[RPBE] CuPtHf₂ [P4/mmm, No. 123], (110) surface plane, 4.7 Å thick film: electron work function = 3.87 eV
[DFT (r2SCAN)] rock salt germanium carbide [Fm3̄m, No. 225], (001) surface plane, 15.2 Å thick film: electron work function = 4.61 eV
[DFT (PBEsol)] FeTa2O6 [P42/mnm], (100) surface, 4.8 Å film: electron work function = 4.96 eV
[DFT-LDA] TaMoS2Se2 [Cm], sheet, 1 layer (remark: doubtful): electron work function = 5.92 eV
[DFT (PBEsol)] PtRu₃ [Imm2, No. 44], (100) surface plane, 4.1 Å thick film: electron work function = 4.72 eV
[DFT-LDA] Ga₂PtFe [P4/mmm, No. 123], (110) surface plane, 4.2 Å thick film (remark: doubtful): electron work function = 4.96 eV
[DFT (PBEsol)] AuPd, (110)-oriented film, slab thickness ca. 10 Å, Miller indices {100} in the underlying cubic lattice, Ag substitution at the outermost Au positions: electron work function = 4.95 eV
[r2SCAN+rVV10] titanium(III) oxychloride [Pmmn, No. 59], nanosheet, 2-layer stack (remark: doubtful): electron work function = 5.12 eV
[DFT (r2SCAN)] WVN₂ [Imm2, No. 44], (100) surface plane, 9.8 Å thick film: electron work function = 4.56 eV
[DFT (PBEsol)] hcp nickel [P6₃/mmc, No. 194], (0001) surface plane, 4.1 Å thick film: electron work function = 5.10 eV [measured: Ni (Fm-3m): work function 5.2 eV (typical value)]
[DFT (PBE)] manganese bismuth, (101̄0)-oriented film, roughly 11 angstroms thick: electron work function = 4.26 eV
[DFT (PBEsol)] ZrSiC₂ [Pmc2₁, No. 26], (010) surface plane, 12.5 Å thick film (remark: doubtful): electron work function = 3.53 eV
[DFT (PBEsol)] PdTeSe [P3m1, No. 156], (112̄0) surface plane, 9.8 Å thick film: electron work function = 4.64 eV
[DFT (PBE)] B20 cobalt monogermanide, (001) surface plane, 11.6 Å thick film: electron work function = 4.50 eV
[PBE+D2] GeSb₂Se₄, nanosheet, biaxially strained in-plane by +2.4%: electron work function = 5.74 eV
[PBE+D3(BJ)] SnSrP, (100)-oriented film, thickness ≈ 9 Å, indices referred to the ordered cell, Ga substituted for the outermost Sn: electron work function = 3.13 eV